Calculated properties

Calculations on Bi2P2Se3 (R-3m) with RPBE yield an average volume per atom of 27.4 Å3/atom.